DFT results

1. diamond cubic Si (space group Fd-3m), interstitial Hf, charge 0, spin 1, about C3v symmetry, nucleus: Si with 4 Si at 2.31 to 2.36 Å, 4.83 Å from the atom with the most spin, mean of 3 alike: PBEsol on HSE06 geometries (remark: the ground state is unsure; sensitive to the k-mesh; the isotropic part lacks core polarization) Fermi-contact hyperfine coupling a for silicon-29 -10.7 MHz, ²⁹Si anisotropic hyperfine parameter b (with A∥ = a + 2b) -0.49 MHz
2. zinc-blende CSi, O_C-Vac_Si, 3C polytype, charge +1, spin 3/2, about C3v symmetry, nucleus: Si with 4 C at 1.84 to 1.89 Å, 1.84 Å from the atom with the most spin, mean of 6 alike: r²SCAN on HSE06 geometries (remark: a state with opposed spins is lower; not HSE06's ground state; the isotropic part lacks core polarization) Fermi-contact hyperfine coupling a for silicon-29 11.1 MHz, ²⁹Si anisotropic hyperfine parameter b (with A∥ = a + 2b) 0.18 MHz
3. β-N₄Si₃, O_N-Vac_N, charge +1, spin 1/2, on the N site with 3 Si at a mean 1.73 Å and the N site with 3 Si at a mean 1.74 Å, about Cs symmetry, nucleus: Si with 3 N at 1.71 Å, 2.51 Å from the atom with the most spin: DD-PBE0 on HSE06 geometries (remark: this charge is never the stable one; the isotropic part lacks core polarization) Fermi-contact hyperfine coupling a for silicon-29 -268 MHz, ²⁹Si anisotropic hyperfine parameter b (with A∥ = a + 2b) -27.4 MHz
4. α-quartz SiO2 (space group P3221), Ga on Si's site next to N on O's site, charge -1, spin 1/2, about C1 symmetry, nucleus: Si with 3 O at 1.62 to 1.63 Å and 1 N at 1.69 Å, 1.69 Å from the atom with the most spin: PBEsol on HSE06 geometries (remark: the isotropic part lacks core polarization) Fermi-contact hyperfine coupling a for silicon-29 40.9 MHz, ²⁹Si anisotropic hyperfine parameter b (with A∥ = a + 2b) 1.57 MHz